1. NiAs-type CoSb: r²SCAN bulk modulus 113 GPa
2. ordered Ba<sub>0.5</sub>Ca<sub>2.5</sub>As<sub>2</sub> (C2/m): r2SCAN+rVV10 bulk modulus 32 GPa